Simulation summary

MACE-MPA-0 (machine-learned potential) predicts that RuRh2Co2 (P3m1, No. 156) has a formation energy of 0.08 eV per atom. r2SCAN meta-GGA gives Sn2Ge3Se2Te3 (R3m, No. 160) a formation energy of -0.16 eV per atom. MACE-MPA-0 (machine-learned potential) gives NbPt2 (Immm, No. 71) a formation energy of -0.71 eV per atom. DFT (PBEsol) predicts that YCo2Zn (R3m, No. 160) has a formation energy of -0.15 eV per atom. optPBE-vdW gives Ba3Ga2 (C2/c, No. 15) (remark: doubtful: it includes the strain energy of another functional's geometry) a formation energy of -0.38 eV per atom. DFT (PBEsol) gives Sr3PdAl3Ge2 (P-62m, No. 189) a formation energy of -0.55 eV per atom. optB88-vdW gives Ti2TaMo6 (C2/m) (remark: doubtful: it includes the strain energy of another functional's geometry) a formation energy of -0.09 eV per atom. OFR2 predicts that InCu3O2 (Ibam, No. 72) (remark: doubtful: it includes the strain energy of another functional's geometry) has a formation energy of -0.46 eV per atom. SevenNet-0 (machine-learned potential) predicts that LiUFe4P4 (Cmmm, No. 65) has a formation energy of -0.78 eV per atom. PET-MAD-S 1.6+D3(BJ) (machine-learned potential) predicts that MgAg2SiTe4 (I-42m, No. 121) has a formation energy of -0.31 eV per atom. PET-MAD-S 1.6 (machine-learned potential) gives Y8P4TeSe3 (Imm2, No. 44) a formation energy of -1.96 eV per atom. MACE-MPA-0 (machine-learned potential) gives CaH4SeO6 (C2/c, No. 15) a formation energy of -1.52 eV per atom. Experimentally, it has a formation enthalpy of -1.476 eV/atom (powder, 298 K, solution calorimetry).